DFT results

compound, symmetry, system, theory, average volume per atom [Å3/atom]
ordered Sc0.5In0.5N, R-3m, -2% (0001) biaxial strain, DFT (PBE), 12.0